Computed values

zinc-blende InP (space group F-43m), As on In's site, charge +1, spin 1/2, about Td symmetry, nucleus: P with 4 In at 2.56 to 2.57 Å, 4.23 Å from the atom with the most spin, mean of 12 alike | HSE06 hybrid DFT (remark: the isotropic part lacks core polarization) | principal ³¹P hyperfine value (smallest in size): 17.0 MHz | principal ³¹P hyperfine value (middle in size): 17.3 MHz | principal ³¹P hyperfine value (largest in size): 27.3 MHz
zinc-blende gallium(III) phosphide, pair made of Mg replacing Ga and Zn replacing Ga, charge -1, spin 1/2, about Cs symmetry, nucleus: P with 4 Ga at 2.36 to 2.37 Å, 7.54 Å from the atom with the most spin | HSE06 hybrid DFT (remark: probably depends on the cell's size; the isotropic part lacks core polarization) | principal ³¹P hyperfine value (smallest in size): 0.63 MHz | principal ³¹P hyperfine value (middle in size): 1.18 MHz | principal ³¹P hyperfine value (largest in size): 39.9 MHz